amorphous InGaZnO4 (cooled at 270 K/ps), Zn atom (bonded to 4 O; 3.89 Å from the defect) at interstitial H (charge -1; as a hydroxyl; nearest metals Ga at 2.5 Å, Ga at 2.6 Å, Zn at 2.6 Å, Ga at 2.8 Å and Zn at 2.9 Å)
functional: HSE06 on r²SCAN geometries
remark: such values missed their lab check; a learned potential made the glass; it may ionize in a larger cell; metals trap two of the electrons, and in HSE06 such forms are almost never as stable as charge +1
⁶⁷Zn quadrupole coupling constant (C_Q): 32.3 MHz

slab model of the orthorhombic Pca21 HfO₂ (100) surface (free-standing, 2 cation layers), polar axis c, with 2 × (O replaced by 2 F) on each face per 25 Å² cell
functional: r²SCAN+rVV10
remark: not checked against measurements
average bond length of surface F bonded to 1 cation: 1.90 Å
average net Bader charge of F with 1 cation neighbor at the surface: -0.66 e
avg. bond length of surface F (CN = 2): 2.09 Å
mean net Bader charge of surface F coordinated to 2 metal atoms: -0.73 e
avg. bond length of surface O (CN = 3): 2.10 Å
mean net Bader charge of surface O coordinated to 3 metal atoms: -1.32 e